Task: estimate the LAK on r2SCAN geometries result for a Ga atom (bonded to 4 O; 3.88 Å from the defect) at interstitial H (charge -1; as H on metal; nearest metals Ga at 1.5 Å, Ga at 2.6 Å, Ga at 2.7 Å, In at 2.8 Å and Ga at 3.1 Å) in amorphous In-Ga-O with In:Ga = 1:5 (remark: such values missed their lab check; a learned potential made the glass; usually not the lowest form at this charge; includes a lasting rearrangement of the glass).
Answer: nuclear quadrupole coupling constant C_Q of ⁷¹Ga -16.7 MHz

Q: What does HSE06 on r2SCAN geometries give for a Ga atom (bonded to 4 O; 3.61 Å from the defect) at an O vacancy holding two H (charge +2; as one H on metal and a hydroxyl; the missing O was bonded to 2 Ga and 2 Zn; nearest metals Ga at 1.7 Å, Ga at 2.3 Å, Zn at 2.4 Å, Zn at 2.5 Å and Ga at 3.5 Å) in amorphous Ga-Zn-O with Ga:Zn = 2:1 (remark: such values missed their lab check; a learned potential made the glass)?
A: The nuclear quadrupole coupling constant C_Q of ⁷¹Ga is -15.0 MHz.

Task: estimate the HSE06 on r2SCAN geometries result for a Ga atom (bonded to 5 O; to 4 O without the defect; 3.34 Å from the defect) at an O vacancy with one H 3.3 Å away (charge -1; as H on metal; the missing O was bonded to 2 Ga and 1 Zn; the metals nearest to the vacant site are In at 1.5 Å, Ga at 1.8 Å, Zn at 2.1 Å, In at 3.2 Å and Ga at 3.3 Å) in amorphous In-Ga-Zn oxide (In:Ga:Zn = 1:2:1) (remark: such values missed their lab check; a learned potential made the glass; metals trap two of the electrons, and in HSE06 such forms are almost never as stable as charge +1).
Answer: nuclear quadrupole coupling constant C_Q of ⁷¹Ga 12.5 MHz

Task: estimate the LAK on r2SCAN geometries result for a Ga atom (bonded to 5 O; 3.67 Å from the defect) at interstitial H (charge -1; as H on metal; nearest metals In at 1.8 Å, In at 2.3 Å, In at 2.7 Å, In at 3.0 Å and Ga at 3.2 Å) in amorphous phase of In-Ga-Zn-O with 3:1:1 cation stoichiometry (remark: such values missed their lab check; a learned potential made the glass; usually not the lowest form at this charge).
Answer: nuclear quadrupole coupling constant C_Q of ⁷¹Ga 6.7 MHz

Q: What does HSE06 on r2SCAN geometries give for a Ga atom (bonded to 4 O; 3.94 Å from the defect) at an O vacancy holding one H (charge -1; as H on metal; the missing O was bonded to 3 In; nearest metals In at 1.9 Å, In at 2.2 Å, In at 2.2 Å, Zn at 3.5 Å and Zn at 3.5 Å) in amorphous phase of In-Ga-Zn-O with 3:1:2 cation stoichiometry (remark: such values missed their lab check; a learned potential made the glass; it may ionize in a larger cell; metals trap two of the electrons, and in HSE06 such forms are almost never as stable as charge +1; includes a lasting rearrangement of the glass)?
A: The nuclear quadrupole coupling constant C_Q of ⁷¹Ga is 9.0 MHz.

Q: What does LAK on r2SCAN geometries give for a Ga atom (bonded to 5 O; 3.60 Å from the defect) at interstitial H (charge +1; as a hydroxyl; nearest metals Ga at 2.3 Å, Ga at 2.6 Å, Ga at 2.7 Å, Ga at 2.7 Å and Ga at 2.9 Å) in amorphous Ga2O3 (remark: such values missed their lab check; a learned potential made the glass)?
A: The nuclear quadrupole coupling constant C_Q of ⁷¹Ga is 17.2 MHz.

Task: estimate the LAK on r2SCAN geometries result for a Ga atom (bonded to 4 O at 1.82 to 1.86 Å) (the 2nd highest in coupling of 3 such) in amorphous phase of In-Ga-Zn-O with 1:4:1 cation stoichiometry (pristine structure from quench run 5) (remark: such values missed their lab check; a learned potential made the glass).
Answer: nuclear quadrupole coupling constant C_Q of ⁷¹Ga 13.0 MHz

Q: What does HSE06 on r2SCAN geometries give for a Ga atom (bonded to 5 O; 3.09 Å from the defect) at an O vacancy (charge 0; the missing O was bonded to 3 Ga; nearest metals Ga at 1.2 Å, Ga at 1.7 Å, Ga at 2.6 Å, Ga at 3.1 Å and Ga at 3.1 Å) in amorphous Ga-Zn oxide (Ga:Zn = 5:1) (remark: such values missed their lab check; a learned potential made the glass; includes a lasting rearrangement of the glass)?
A: The nuclear quadrupole coupling constant C_Q of ⁷¹Ga is 22.7 MHz.

Q: What does r2SCAN meta-GGA give for a Ga atom (bonded to 5 O; 3.30 Å from the defect) at interstitial H (charge -1; as a hydroxyl; nearest metals Zn at 2.3 Å, Zn at 2.5 Å, Zn at 2.5 Å, Zn at 2.6 Å and Zn at 2.9 Å) in amorphous phase of In-Ga-Zn-O with 1:1:4 cation stoichiometry (remark: such values missed their lab check; a learned potential made the glass; metals trap two of the electrons, and in HSE06 such forms are almost never as stable as charge +1; includes a lasting rearrangement of the glass)?
A: The nuclear quadrupole coupling constant C_Q of ⁷¹Ga is 17.6 MHz and the electric-field-gradient (EFG) asymmetry η is 0.46.

Q: What does r2SCAN with semicore states give for a Ga atom (bonded to 4 O at 1.83 to 1.86 Å) (the highest in coupling of 3 such) in amorphous Ga-Zn-O with Ga:Zn = 1:2 (pristine structure from quench run 4) (remark: such values missed their lab check; a learned potential made the glass)?
A: The nuclear quadrupole coupling constant C_Q of ⁷¹Ga is 20.0 MHz.

Task: estimate the LAK on r2SCAN geometries result for a Ga atom (with a share of the trapped electrons; neighbours O at 1.91, 1.92 and 1.99 Å; nearest metal Zn at 2.59 Å; 1.39 Å from the defect) at an O vacancy (charge 0; the missing O was bonded to 1 Ga and 2 Zn; nearest metals Ga at 1.4 Å, Zn at 1.5 Å, Zn at 2.1 Å, Zn at 3.1 Å and In at 3.5 Å) in amorphous phase of In-Ga-Zn-O with 2:1:3 cation stoichiometry (remark: such values missed their lab check; a learned potential made the glass).
Answer: nuclear quadrupole coupling constant C_Q of ⁷¹Ga -24.2 MHz and electric-field-gradient (EFG) asymmetry η 0.66

Task: estimate the LAK on r2SCAN geometries result for a Ga atom (bonded to 5 O at 1.86 to 2.09 Å) in amorphous In-Ga oxide (In:Ga = 1:2) (defect-free, quenched sample 4) (remark: such values missed their lab check; a learned potential made the glass).
Answer: nuclear quadrupole coupling constant C_Q of ⁷¹Ga 14.6 MHz